Calculated properties

transition-state theory on optB88-vdW//r2SCAN+rVV10 predicts that H2O adsorbed on a full inhibitor layer of 2,2,6,6-tetramethyl-3,5-heptanedione (enol) (bound by Hthd + OH* → C11H19O2* + H2O; 1.7 per nm²) on amorphous HfO2 with 6.7 OH/nm² (1.19 nm² cell, gas at 10 Pa) (remark: r2SCAN+rVV10 missed its lab check on layers' densities and losses; one patch of a glass that a learned potential made) has a log10 of the equilibrium site occupancy (fraction of sites) by the intact molecule at 250 °C, neglecting reactions of -2.3.